Sn16AsF56B7 (Cm, monoclinic) was studied in DFT-HSE06, where its computed Eg (direct) equals 5.17 eV and its computed Eg^SOC equals 5.06 eV.
A N interstitial (N_i) in barium tin oxide BaSn3O4 (P-62c, hexagonal) was studied in the study of a defect (r²SCAN, against HSE06's band edges), where its defect formation energy E_f (EF at midgap, most favorable chemical potentials) equals 3.26 eV and its interstitial formation energy at mid-gap (elemental reference) equals 2.23 eV.
hemimorphite (Zn4Si2O7(OH)2·H2O) was studied in DD-r²SCANH with spin-orbit coupling, where its difference between the lowest direct and fundamental band gaps (E_dir − Eg) in DD-r2SCANH equals 0.25 eV.
the platinum silver silicide Pt5AgSi (P4/mmm, tetragonal) was studied in DFT-r2SCAN, where its ΔHf equals -0.3 eV per atom.
Y31HfAg32 intermetallic (Im-3m, cubic) was studied in DFT-r2SCAN, where its G equals 30 GPa and its elastic modulus equals 80 GPa.
the lanthanum gallium oxide La3GaO (Pm-3m, cubic) was studied in r²SCAN+rVV10, where its ΔHf equals -1.6 eV per atom.
the calcium tin oxide CaSnO3 (Cmcm, orthorhombic) was studied in HSE06's gap, shifted by Allen-Heine-Cardona theory (r²SCAN) and a learned potential's expansion (of a structure that only it relaxed), where its band gap energy Eg at T = 300 K (phonons calculated with r2SCAN) equals 3.59 eV.
Within DFT-r2SCAN, SnAl2Ga3La3O14 (P321, trigonal) is found to have a net magnetization of 0.0 μB/atom.